Computed values

We ran r2SCAN+U on Al2VBO6 [Pnma] and found that its largest atom-resolved magnetic moment is 1.47 Bohr magnetons, its saturation magnetic polarisation Js is 0.00 T and its magnetic energy difference ΔE = E_other − EFM (lowest-energy other order) is -3 meV per magnetic atom.

When Ba2Ni2O5 [R-3m] is calculated with HSE06, the formation enthalpy is -1.77 eV atom⁻¹.

When BaAg4O3 [Pbcn] is calculated with r²SCAN, the formation enthalpy is -0.87 eV atom⁻¹.

When SnGe5Si [C2] is calculated with r²SCAN, the density is 5.06 g/cc, the E_compound − E_competing phases is 26 meV atom⁻¹ and the cohesive energy of the solid is 3.88 eV atom⁻¹.